Simulation summary

A 2D sheet of monoclinic HfSSe (Cm) (2L) was studied in PET-OMat-S+D3(BJ) (machine-learned potential), where its energy of cleavage equals 0.42 J m⁻². Within WC, NiTi (P21/m) is found to have a computed band-gap energy of 0.00 eV. In the lab, it shows a band gap of 0 eV (martensite, metallic, no gap). a hexagonal HfNbCS(11-20) slab (P-6m2) (5.0 Å thick film) was studied in DFT (r2SCAN), where its average DOS within approximately ±0.2 eV of the Fermi level equals 0.423 states/eV per atom. orthorhombic SrAlGaS<sub>4</sub> (I222) was studied in SCAN (remark: doubtful), where its electron band mass equals 0.55 m₀. triclinic La<sub>4</sub>Y<sub>6</sub>PdPt<sub>3</sub> (P1) was studied in PET-OMat-S (machine-learned potential), where its G<sub>H</sub> equals 23.20 GPa, its E<sub>VRH</sub> equals 59.48 GPa, its maximum zone-centre vibrational frequency of the computational cell equals 161.4 cm⁻¹, its enthalpy of mixing ΔH<sub>mix</sub> from the C2/m end members La<sub>2</sub>Y<sub>3</sub>Pt<sub>2</sub> and La<sub>2</sub>Y<sub>3</sub>Pd<sub>2</sub> equals -0.781 meV/atom, its Poisson's ratio ν<sub>H</sub> in the Hill approximation equals 0.282 and its aggregate compressional wave velocity V<sub>P</sub> equals 3.210 km s⁻¹. A neutral Cu-on-Al antisite (site 2 of 3) in CuAl5 (P-6m2) (24-atom cell, Cu-rich) was studied in DFT (PBEsol), where its formation energy equals -0.05 eV. A neutral missing La atom in tetragonal La<sub>2</sub>AlSi<sub>2</sub> (P4/mbm) (30-atom simulation cell, with respect to the elemental phases) was studied in PET-OMAD-S (machine-learned potential), where its formation energy equals 2.87 eV. Within DFT (PBEsol), the (100) surface of Sn2HgBi2 (P4/mbm) (4.3 Å film) is found to have a surface energy σ of 0.32 J m⁻². Within rev-vdW-DF2, the (10-10) surface of ZrOsAs (P-62m) (17.0 Å film) is found to have an E<sub>vac</sub> − E<sub>F</sub> of 3.92 eV. Within hybrid DFT (HSE06), trigonal TlCoBiCl<sub>6</sub> (P312) is found to have a unit-cell parameter a of 6.785 Å, a c lattice constant of 7.132 Å, a density ρ of 4.000 g/cc, an average nearest-neighbor distance ⟨d<sub>NN</sub>⟩ of 2.593 Å and a minimum distance between any two atoms of 2.477 Å. Within DFT (r2SCAN), a neutral missing O atom (next to 1 Ga and 2 Si) in rhombohedral CuGaSi<sub>2</sub>O<sub>6</sub> (R3) (simulation box of 40 atoms) is found to have an average outward relaxation of the first-neighbor shell around the defect of -0.075 Å and a largest displacement of a host atom of 1.120 Å. a rhombohedral Y<sub>2</sub>PtTe(11-20) slab (R-3m) (4.1 Å thick film) was studied in hybrid DFT (HSE06), where its electron affinity (EA) equals 3.33 eV.